First-principles data

According to r²SCAN+rVV10, In₂BaGeN₄ [I4̄2m, tetragonal] has a bulk modulus of 118 GPa.
At the DFT-r2SCAN level, Ru₃Th₄ [I4̄3d, cubic] shows a bulk modulus of 97 GPa.
At the DFT-PBEsol level, Mo₆WTi₃₀N₃₉ [P3̄1m, trigonal] shows a bulk modulus of 294 GPa.
According to r²SCAN+rVV10, Ta₄Si₂Te₅S₃ [P1, triclinic] has a bulk modulus of 45 GPa.
According to DFT-r2SCAN, ThSiSe [I4/mmm, tetragonal] has a bulk modulus of 95 GPa.
At the r²SCAN+rVV10 level, Ca₂Cs₃F₇ [I4/mmm, tetragonal] shows a bulk modulus of 47 GPa.
According to r²SCAN+U+rVV10, Nb₃CuO₈ [P2₁/m, monoclinic] has a bulk modulus of 34 GPa.
According to DFT-r2SCAN, Au₄Y₂Na [I4/mmm, tetragonal] has a bulk modulus of 40 GPa.